Simulation summary

1. the reaction HCO* → CH* + O* on Ru(10-15): harmonic transition-state theory on r2SCAN+rVV10//rev-vdW-DF2 (remark: the same calculation in rev-vdW-DF2 missed its lab check on barriers) 200 °C forward rate constant, log10(k/s⁻¹) 7.3, 300 °C forward rate constant, log10(k/s⁻¹) 8.3, 400 °C forward rate constant, log10(k/s⁻¹) 9.0, log10 of the backward rate constant in site⁻¹ s⁻¹ at 300 °C and unit coverages -1.2
2. the reaction CH4* → CH3* + H* on Mo(110): harmonic transition-state theory on rev-vdW-DF2 (remark: this method missed its lab check on barriers) 200 °C forward rate constant, log10(k/s⁻¹) 4.1, 300 °C forward rate constant, log10(k/s⁻¹) 5.1, 400 °C forward rate constant, log10(k/s⁻¹) 5.7, log10 of the backward rate constant in site⁻¹ s⁻¹ at 300 °C and unit coverages 0.4, log10 of the fraction of gas-phase collisions with the surface that lead to reaction at 300 °C -6.2